optB88-vdW//rev-vdW-DF2 run on reaction Ru(Me-amd)2(CO)2* → Ru(CH3NC(CH3)NCH2)(Me-amd)(CO)2* + H* on Ru(0001) precovered with 5.0 O per nm², 1.59 nm² cell, Me-amd: N,N'-dimethylacetamidinate (remark: the same calculation in rev-vdW-DF2 missed its lab check on clean surfaces' barriers) finished: energy barrier for the surface reaction from the adsorbed initial state = 0.55 eV, transition-state level on the energy profile, with the gas-phase reactant as zero = -3.20 eV, change in apparent activation energy relative to the clean surface, both measured from the gas phase = 0.92 eV
r2SCAN+rVV10//rev-vdW-DF2 run on H2O2* → OOH* + H* step on rhodium(111) carrying 2.5 preadsorbed N,N'-dimethylacetamidinate (Me-amd) ligands per nm², 1.57 nm² cell, Me-amd: N,N'-dimethylacetamidinate (remark: the same calculation in rev-vdW-DF2 missed its lab check on clean surfaces' barriers; the slab's lower magnetic state isn't used; a reactant or product has no intact minimum) finished: energy barrier for the surface reaction from the adsorbed initial state = 0.49 eV
optB88-vdW//rev-vdW-DF2 run on the reaction SiCl3* → SiCl2* + Cl* on Ni-terminated δ-Ni2Si(100) (axes b < a < c) precovered with 13.4 Si per nm², 1.05 nm² cell (remark: the same calculation in rev-vdW-DF2 missed its lab check on clean surfaces' barriers; the surface itself rearranges; the barrier may be too high, as the path starts above the reactants' lowest state; the saddle has no imaginary mode on a rigid slab) finished: energy barrier for the surface reaction from the adsorbed initial state = 0.64 eV
rev-vdW-DF2 run on N2H4* dissociation to NH2NH* + H* at the (100) surface of iridium (remark: this method missed its lab check) finished: energy barrier for the surface reaction from the adsorbed initial state = 0.66 eV, transition-state level on the energy profile, with the gas-phase reactant as zero = -1.30 eV